Simulation summary

formula & symmetry & case & functional & remark & volume per atom [Å³ per atom] \\
\hline
Nb$_{2}$Hf$_{2}$C$_{3}$ & R3m & - & SG4 & - & 13.0 \\
MnIr$_{2}$ & Cmcm & - & SevenNet-0 (machine-learned potential) & not the ground state & 13.7 \\
Hf6CN2 & P-31m & -1% biaxial strain in the (10-10) plane & DFT-PBEsol & - & 15.2 \\
Cd$_{5}$HgS$_{3}$Se$_{3}$ & P3m1 & - & DFT-PBEsol & - & 26.6 \\
Fr$_{8}$Pd$_{4}$SbP$_{3}$ & Imm2 & - & DFT-r2SCAN & - & 38.5 \\
RbTe & P-62m & - & DFT-HSE06 & - & 48.5 \\
TiV2NbO8 & P2/m & at 5 GPa & DFT-PBEsol & - & 10.2 \\
Cs2AuAs & Cmcm & - & PET-OMat-S (machine-learned potential) & - & 38.8 \\